Within r2SCAN, the point defect $\mathrm{Si_{Al}}$ (next to 6 Al, 2 Ir and 5 Pd) in IrPd$_{3}$Al$_{4}$ (#146) (substituted fraction x = 1/16) is found to have a DOS within ~0.4 eV of E$_{F}$ of 0.344 states/eV per atom.
Within MS-PBEl, YHf$_{5}$In$_{8}$ (#8) (middle impurity pair) is found to have a DOS within ~0.4 eV of E$_{F}$ of 0.682 states/eV per atom.
VRu$_{2}$Si (#123) was studied in PBEsol (remark: doubtful), where its DOS within ~0.4 eV of E$_{F}$ equals 1.033 states/eV per atom and its spin polarisation of the electronic states near the Fermi level equals 27.80 %.
The neutral point defect $\mathrm{In_{Au}}$ (next to 1 Au, 1 In and 6 Sn) in Au$_{2}$InSn$_{3}$ (#187) (36-atom supercell) was studied in r2SCAN, where its DOS within ~0.4 eV of E$_{F}$ equals 0.401 states/eV per atom.
The neutral point defect $\mathrm{Ge_{i}}$ in Sc$_{7}$Ge$_{2}$Te$_{2}$ (#44) (33-atom supercell) was studied in LDA, where its DOS within ~0.4 eV of E$_{F}$ equals 0.979 states/eV per atom.
The point defect $\mathrm{As_{Si}}$ in A15 Nb$_{3}$Si (#223) (substituted fraction x = 1/8) was studied in SG4, where its DOS within ~0.4 eV of E$_{F}$ equals 1.053 states/eV per atom.
Within PBEsol, Rh substituting for Co in Co (Fm-3m) (1 in 27) is found to have a DOS within ~0.4 eV of E$_{F}$ of 1.142 states/eV per atom, a spin polarisation of the electronic states near the Fermi level of -58.66 %, a total magnetic moment per cell of 43.72 μ_B and a largest local magnetic moment (spin contribution) of 1.723 μ_B.
Within rev-vdW-DF2, Ta$_{4}$NbW$_{11}$ (#115) is found to have a DOS within ~0.4 eV of E$_{F}$ of 0.481 states/eV per atom.
Within v2-sregTM, a neutral Ag-on-Zr antisite in Zr2AgAl2 (P4/mbm) (40-atom cell) is found to have a DOS within ~0.4 eV of E$_{F}$ of 0.531 states/eV per atom.
Li substituting for Ti in rock-salt TiN (Fm-3m) (1 in 16) was studied in PBEsol, where its DOS within ~0.4 eV of E$_{F}$ equals 0.386 states/eV per atom.
Within r2SCAN, the point defect $\mathrm{Li_{Cu}}$ (site 3 of 4) in Mg$_{3}$Cu$_{8}$Zn (#8) (substituted fraction x = 1/24) is found to have a DOS within ~0.4 eV of E$_{F}$ of 0.360 states/eV per atom.
Within r2SCAN, PtIn$_{6}$ (#123) is found to have a DOS within ~0.4 eV of E$_{F}$ of 0.445 states/eV per atom.
Within r²SCAN+rVV10, Mg15Sb (P-6m2) is found to have a DOS within ~0.4 eV of E$_{F}$ of 0.374 states/eV per atom.
The point defect $\mathrm{W_{Ta}}$ (3-fold site) in Ta$_{4}$AlC$_{3}$ MAX phase (x_W = 12.5%) was studied in LDA, where its DOS within ~0.4 eV of E$_{F}$ equals 0.341 states/eV per atom.
NbMo$_{3}$S$_{2}$Se$_{6}$ (#187) was studied in rVV10, where its DOS within ~0.4 eV of E$_{F}$ equals 0.215 states/eV per atom.
In substituting for Zn in La2Rh3ZnP4 (P-4m2) (1 in 4) was studied in r²SCAN+SOC, where its DOS within ~0.4 eV of E$_{F}$ equals 0.343 states/eV per atom.
The point defect $\mathrm{Ag_{Sn}}$ in cubic niobium stannide (substituted fraction x = 1/8) was studied in SCAN+rVV10, where its DOS within ~0.4 eV of E$_{F}$ equals 1.089 states/eV per atom.
The neutral point defect $\mathrm{Vac_{Ta}}$ in TaNb$_{2}$N$_{3}$ (#44) (24-atom supercell) was studied in r2SCAN, where its DOS within ~0.4 eV of E$_{F}$ equals 0.256 states/eV per atom.
Within PBEsol, P substituting for Ge (next to 4 Ge) in SnGe3 (R3m) (4.76% P) is found to have a DOS within ~0.4 eV of E$_{F}$ of 0.180 states/eV per atom.
Within TASK, a neutral Ti vacancy in ScTi2Al4 (I4/mmm) (28-atom cell) is found to have a DOS within ~0.4 eV of E$_{F}$ of 0.701 states/eV per atom.
Y$_{2}$IrSi$_{2}$ (#12) was studied in r2SCAN, where its DOS within ~0.4 eV of E$_{F}$ equals 0.556 states/eV per atom.
Within PBEsol, the neutral point defect $\mathrm{Hf_{i}}$ in HfZr$_{2}$Pd (#123) (32-atom supercell) is found to have a DOS within ~0.4 eV of E$_{F}$ of 0.964 states/eV per atom.
The neutral point defect $\mathrm{Se_{Ga}}$ in In$_{2}$GaTe$_{2}$Se (#107) (30-atom supercell) was studied in r2SCAN, where its DOS within ~0.4 eV of E$_{F}$ equals 0.388 states/eV per atom.
The neutral point defect $\mathrm{Vac_{Ta}}$ (13-fold site) in Ta$_{3}$Cr (#123) (32-atom supercell) was studied in PBEsol, where its DOS within ~0.4 eV of E$_{F}$ equals 1.164 states/eV per atom.